Computed values

formula	case	functional	remark	E_ads of the reactant prior to reaction (more negative = stronger binding) [eV]	reaction energy from the separated reactants to the product [eV]
H-terminated Ge(110) with one H per top-layer Ge atom	etch step Br2(g) → Br (on a further H) + Br (on the site's own Ge and its neighbour Ge), with the surface's Ge-Ge (the named bond) and Ge-Ge and Ge-H parted, which frees HBr (the first reaction of Br2 near the Ge-Ge back bond of (*Ge)(*GeH)GeBr2; once the site has reacted with 1 HBr), surface unit cell of 1.36 nm²	rev-vdW-DF2//r2SCAN+rVV10	not checked against measurements	-0.50	-1.15